DFT results

r2SCAN run on tetragonal Zr2TaMo in P4mm finished: cell volume per atom = 19.8 Å³/atom